fourfold vacancy beside La in polar HfO2 at Δμ(O) = −3 eV | r2SCAN (Freysoldt) | thermal ionisation energy of the first trapped electron 1.88 eV | relaxation energy for the first trapped electron 1.09 eV | E_b 1.36 eV